Crystal; System; Theory; Remark; Thermochemical onset at 0 K [eV]
gas-phase dissociative electron attachment e⁻ + TiCl3(OEt) → TiCl3⁻ + OEt; -; CCSD(T)//ωB97X-D3(BJ); "not checked against measurements; a large triples correction; a structure keeps a stray imaginary mode"; 2.40
gas-phase dissociative ionization e⁻ + Sb(OH)(OiPr)2 → Sb(OiPr)2 + OH⁺ + 2 e⁻; -; B2GP-PLYP-D3(BJ)//ωB97X-D3(BJ); not checked against measurements; 16.75
gas-phase dissociative ionization e⁻ + PH(NEtMe)2 → P(NEtMe)2 + H⁺ + 2 e⁻; -; r2SCAN-D4//ωB97X-D3(BJ); not checked against measurements; 16.67
gas-phase ion-pair formation e⁻ + As(NMe2)2 → As(NMe2)⁻ + NMe2⁺ (rearranged) + e⁻; -; ωB97M-V//ωB97X-D3(BJ); not checked against measurements; 7.25
gas-phase dissociative electron attachment e⁻ + GaF3(NCMe) → GaF3⁻ + MeCN; NCMe: acetonitrile; CCSD(T)//ωB97X-D3(BJ); not checked against measurements; -0.59
gas-phase dissociative ionization e⁻ + FeCp(NH2) → Fe(NH2) + Cp⁺ + 2 e⁻; -; CCSD(T)//ωB97X-D3(BJ); "not checked against measurements; a ground state's spin is unsure"; 12.31
gas-phase dissociative ionization e⁻ + PdF(acac) → Pd(acac) + F⁺ + 2 e⁻; acac: acetylacetonato; PBE0-D3(BJ)//ωB97X-D3(BJ); not checked against measurements; 20.89
the gas-phase dissociative electron attachment e⁻ + Ru(allyl)(CO)2 → Ru(CO)2⁻ + allyl; -; CCSD(T)//ωB97X-D3(BJ); not checked against measurements; 1.80
the gas-phase ion-pair formation e⁻ + InMe(NMe2) → InMe⁻ + NMe2⁺ (rearranged) + e⁻; -; ωB97M-V//ωB97X-D3(BJ); not checked against measurements; 6.68
gas-phase dissociative electron attachment e⁻ + NbF5(NCMe) → NbF4(NCMe)⁻ (rearranged) + F; NCMe: acetonitrile; B2GP-PLYP-D3(BJ)//ωB97X-D3(BJ); not checked against measurements; 3.10
gas-phase dissociative ionization e⁻ + ScCl2(NEt2) → ScCl2 + NEt2⁺ (rearranged) + 2 e⁻; -; ωB97M-V//ωB97X-D3(BJ); "not checked against measurements; unsure, as CCSD(T) disagrees"; 8.90
dissociative ionization of gaseous Cr(C6H6)(CO)3 to Cr(CO)3⁺ + C6H6 + 2e⁻ by electron impact; -; r2SCAN-D4//ωB97X-D3(BJ); not checked against measurements; 9.77
gas-phase dissociative electron attachment e⁻ + P(NEt2)2(OH) → P(NEt2)(OH) + NEt2⁻; -; ωB97M-V//ωB97X-D3(BJ); not checked against measurements; 2.40
gas-phase dissociative ionization e⁻ + Te(NEt2)(OH) → Te(NEt2) + OH⁺ + 2 e⁻; -; PBE0-D3(BJ)//ωB97X-D3(BJ); not checked against measurements; 15.57
electron-impact ion-pair formation from gas-phase MnH(CO)4 giving Mn(CO)4⁺ and H⁻; -; CCSD(T)//ωB97X-D3(BJ); "not checked against measurements; some of this molecule's thresholds have a large triples correction; a ground state's spin is unsure"; 9.39
the gas-phase dissociative electron attachment e⁻ + Te(NEtMe)2 → Te(NEtMe) + NEtMe⁻; -; B2GP-PLYP-D3(BJ)//ωB97X-D3(BJ); not checked against measurements; 1.15